NiSi2 (nickel disilicide) (Fm-3m), interstitial Ti atom neighboring a vacant Ni site, in a hole beside the vacant site by r²SCAN (remark: not checked against measurements; the real crystal may never be dilute in its defects) → formation energy referenced to Ti substituting for Ni -0.18 eV, formation energy relative to the most stable Ti site in the extreme Ni-rich limit, where a native defect has zero formation energy 1.52 eV, formation energy relative to the most stable Ti site in the extreme Si-rich limit, where a native defect has zero formation energy 0.00 eV, formation energy above that of the most favorable Ti site, for chemical potentials at the middle of their allowed range 0.49 eV